Computed values

As measured, WO3 (P21/c) has a formation enthalpy of -843.4 kJ/mol. According to DFT-HSE06, WO3 (space group P4/nmm) has an energy of formation of -2.12 eV/atom.
According to r2SCAN+rVV10, CuC5 (space group P-3m1, #164) has an energy of formation of 0.10 eV/atom.
According to r2SCAN+rVV10, Zn3AlSb3 (space group C2/c, #15) has an energy of formation of -0.06 eV/atom.
At the DFT-r2SCAN level, WRh (space group Pmma, #51) (spin-restricted) shows an energy of formation of -0.14 eV/atom.
According to DFT-r2SCAN, MgInSi (space group P21/c) has an energy of formation of -0.04 eV/atom.
At the DFT-r2SCAN level, Zr2WN4 (space group Cmmm, #65) shows an energy of formation of -1.26 eV/atom.
At the DFT-r2SCAN level, Cu2SiO3 (space group C2, #5) shows an energy of formation of -1.72 eV/atom.
At the DFT-r2SCAN level, ScHfPt6 (space group R-3m) shows an energy of formation of -1.12 eV/atom.